Simulation summary

## non-crystalline InGaZnO4, In atom (with a share of the trapped electrons; neighbours O at 2.19, 2.20, 2.23, 2.24 and 2.28 Å; nearest metal Ga at 2.95 Å; 1.85 Å from the defect) at an O vacancy (charge 0; the missing O was bonded to 3 In and 1 Ga; nearest metals Ga at 1.4 Å, In at 1.9 Å, In at 2.2 Å, In at 2.6 Å and Ga at 3.4 Å)
HSE06 on r2SCAN geometries results
remark: such values missed their lab check, which had only other elements; a learned potential made the glass; the sign means little, as η is near 1
nuclear quadrupole interaction constant C_Q(¹¹⁵In): 78 MHz
ηQ: 0.85

## non-crystalline In2O3, In atom (neighbours O at 2.08, 2.16, 2.17, 2.21 and 2.26 Å; H at 1.98 Å; nearest metal In at 3.30 Å; 1.98 Å from the defect) at an O vacancy holding one H (charge +1; as H on metal; the missing O was bonded to 3 In; nearest metals In at 2.0 Å, In at 2.2 Å, In at 2.5 Å, In at 3.2 Å and In at 3.7 Å)
LAK on r2SCAN geometries results
remark: such values missed their lab check, which had only other elements; a learned potential made the glass
nuclear quadrupole interaction constant C_Q(¹¹⁵In): 162 MHz
ηQ: 0.59

## amorphous In-Ga-Zn-O (In:Ga:Zn = 1:3:2), In atom (bonded to 5 O at 2.08 to 2.20 Å), defect-free quenched configuration #5
r²SCAN results
remark: such values missed their lab check, which had only other elements; a learned potential made the glass
nuclear quadrupole interaction constant C_Q(¹¹⁵In): -124 MHz
ηQ: 0.62

## amorphous In-Ga-Zn oxide (In:Ga:Zn = 2:1:1), In atom (bonded to 4 O; to 5 O without the defect; 2.68 Å from the defect) at an O vacancy holding one H (charge +1; as H on metal; the missing O was bonded to 4 In; nearest metals In at 2.0 Å, In at 2.3 Å, In at 2.5 Å, In at 2.7 Å and In at 3.6 Å)
HSE06 on r2SCAN geometries results
remark: such values missed their lab check, which had only other elements; a learned potential made the glass
nuclear quadrupole interaction constant C_Q(¹¹⁵In): -282 MHz